With r²SCAN+rVV10, we obtain for C$_6$H$_6$CoN$_8$O$_4$ (C2/c) a heat of formation of -0.25 eV/atom.
Calculations on Zr$_2$ZnGa (P4/mmm) with r²SCAN yield a heat of formation of -0.45 eV/atom.